{"compound": "ScAgSnS4", "space_group": "Imma", "method": "hybrid DFT (HSE06)", "average volume per atom [A^3/atom]": 22.3}
{"compound": "Co5Ga3", "space_group": "Cmmm", "method": "DFT (r2SCAN)", "density of states N(E) averaged over approximately E_F ± 0.2 eV [states/eV per atom]": 0.353, "spin polarization ratio near the Fermi energy [%]": 8.47, "largest atomic spin magnetic moment [Bohr magnetons]": 2.154}
{"compound": "Cs2KWBrCl5", "space_group": "I4mm", "method": "BLYP", "density of states N(E) averaged over approximately E_F ± 0.2 eV [states/eV per atom]": 1.492}
{"compound": "TiMo4", "space_group": "C2/m", "method": "MACE-MPA-0 (machine-learned potential)", "average volume per atom [A^3/atom]": 15.8}
{"compound": "SrAgTeI", "space_group": "P4/nmm", "method": "r2SCAN0", "calculated VBM–CBM gap [eV]": 1.86}
{"compound": "Ba5N4", "space_group": "Cmce", "method": "SevenNet-0+D3(BJ) (machine-learned potential)", "remark": "doubtful: it relaxed to a cell whose proportions differ from the given one's by over 8%", "lowest optical-branch frequency at the BZ center (negative for an imaginary mode) [cm⁻¹]": -46.86}
{"compound": "TiRhAgAl", "space_group": "I-4m2", "method": "HSE12s", "calculated VBM–CBM gap [eV]": 0.00}
{"compound": "RuZrN2", "space_group": "C2/m", "method": "DFT (LDA)", "formation enthalpy [eV atom⁻¹]": -1.36}
{"compound": "Fr3RbBrCl3", "space_group": "Amm2", "method": "PET-MAD-S 1.6 (machine-learned potential)", "formation enthalpy [eV atom⁻¹]": -2.09}
{"compound": "ScCrO4", "space_group": "Cmcm", "method": "DFT (r2SCAN)", "formation enthalpy [eV atom⁻¹]": -2.64}
{"compound": "TiIrRhCd", "space_group": "F-43m", "method": "r2SCAN+SOC", "density of states N(E) averaged over approximately E_F ± 0.2 eV [states/eV per atom]": 0.233, "⟨v_F⟩ [10⁵ m/s]": 3.664}
{"compound": "Ta2GaC MAX phase", "space_group": "P63/mmc", "system": "+2% biaxial strain in the (0001) plane", "method": "DFT (r2SCAN)", "density of states N(E) averaged over approximately E_F ± 0.2 eV [states/eV per atom]": 0.398, "strain energy E_s [meV per atom]": 9.293, "average in-plane normal stress (+ tensile, − compressive) [GPa]": 4.976}
{"compound": "titanium disulfide", "system": "atomically thin sheet", "method": "DFT (LDA)", "density of states N(E) averaged over approximately E_F ± 0.2 eV [states/eV per atom]": 0.249}
{"compound": "Mn3Pt7", "space_group": "C2/m", "system": "under uniaxial strain of -1% in the [010] direction", "method": "DFT (r2SCAN)", "longest Pt–neighbour distance in the first coordination sphere [Å]": 2.824, "average strain perpendicular to the loading direction [%]": 0.394}
{"compound": "InSiS3", "space_group": "P-31m", "system": "under uniaxial strain of +1% in the [1-100] direction", "method": "rev-vdW-DF2", "average volume per atom [A^3/atom]": 22.1}
{"compound": "HfGeSi2O8", "space_group": "P3", "method": "DFT (r2SCAN)", "CBM effective mass [m_0]": 0.61}